Calculated properties

r2SCAN+rVV10 gives Rb2PdI2Cl4 (#139) an E_form of -1.30 eV/atom.